Computed values

[SevenNet-0 (machine-learned potential)] Ag2UO4 (space group I4/mmm): elastic constant C44 = 7.72 GPa, ν_VRH = 0.414
[MACE-MPA-0 (machine-learned potential)] Cl2F2KRu (space group P4/mmm, #123): elastic constant C44 = 10.26 GPa, ν_VRH = 0.302, polycrystalline P-wave velocity = 4.985 km s⁻¹, transverse acoustic velocity vT in polycrystalline form = 2.654 km s⁻¹, elastic Debye temperature θD = 316.3 K
[SevenNet-l3i5 (machine-learned potential)] Nb7Pt (space group R-3m, #166): elastic constant C44 = 27.39 GPa, ν_VRH = 0.440, polycrystalline P-wave velocity = 4.733 km s⁻¹, transverse acoustic velocity vT in polycrystalline form = 1.555 km s⁻¹, elastic Debye temperature θD = 200.6 K
[r²SCAN] As4IrRh3Ti4 (space group P-43m, #215): elastic constant C44 = 78.71 GPa, ν_VRH = 0.338, polycrystalline P-wave velocity = 5.639 km s⁻¹, transverse acoustic velocity vT in polycrystalline form = 2.788 km s⁻¹, elastic Debye temperature θD = 363.4 K
[LDA] B1 CdO, on the lattice of CaO: elastic constant C44 = 49.80 GPa, ν_VRH = 0.346, polycrystalline P-wave velocity = 4.717 km s⁻¹, transverse acoustic velocity vT in polycrystalline form = 2.289 km s⁻¹, elastic Debye temperature θD = 324.4 K [measured: unstrained CdO (cubic, Fm-3m): Debye temperature = 415 K]
[PET-OMat-S (machine-learned potential)] CoCr2Se6Ti (space group R3, #146): elastic constant C44 = 55.21 GPa, ν_VRH = 0.277, polycrystalline P-wave velocity = 4.543 km s⁻¹, transverse acoustic velocity vT in polycrystalline form = 2.522 km s⁻¹, elastic Debye temperature θD = 311.0 K
[MACE-MPA-0 (machine-learned potential)] D022 Al3Ta: elastic constant C44 = 133.3 GPa, ν_VRH = 0.211, polycrystalline P-wave velocity = 6.649 km s⁻¹, transverse acoustic velocity vT in polycrystalline form = 4.024 km s⁻¹, elastic Debye temperature θD = 533.6 K
[MACE-MPA-0 (machine-learned potential)] Ni2PdTa3 (space group P4/mmm, #123): elastic constant C44 = 91.37 GPa, ν_VRH = 0.366, polycrystalline P-wave velocity = 4.414 km s⁻¹, transverse acoustic velocity vT in polycrystalline form = 2.027 km s⁻¹, elastic Debye temperature θD = 275.9 K
[MACE-MPA-0 (machine-learned potential)] Ba2O6PbTi (space group P4/mmm, #123): elastic constant C44 = 66.12 GPa, ν_VRH = 0.262, polycrystalline P-wave velocity = 5.538 km s⁻¹, transverse acoustic velocity vT in polycrystalline form = 3.144 km s⁻¹, elastic Debye temperature θD = 424.3 K
[MACE-MPA-0 (machine-learned potential)] GaHf2N (space group R3m, #160): elastic constant C44 = 85.92 GPa, ν_VRH = 0.270, polycrystalline P-wave velocity = 4.551 km s⁻¹, transverse acoustic velocity vT in polycrystalline form = 2.557 km s⁻¹, elastic Debye temperature θD = 339.0 K
[HSE06] BrLaNiO6 (space group P312, #149), on the lattice of LaNiO6I: elastic constant C44 = 43.05 GPa, max. atomic spin moment ms = 1.744 μ_B, ν_VRH = 0.290, polycrystalline P-wave velocity = 5.765 km s⁻¹, transverse acoustic velocity vT in polycrystalline form = 3.137 km s⁻¹, elastic Debye temperature θD = 438.7 K
[PET-OMat-S (machine-learned potential)] Ca2FeGe3Ir4 (space group P-4m2, #115): elastic constant C44 = 45.92 GPa, ν_VRH = 0.350, polycrystalline P-wave velocity = 4.368 km s⁻¹, transverse acoustic velocity vT in polycrystalline form = 2.100 km s⁻¹, elastic Debye temperature θD = 267.9 K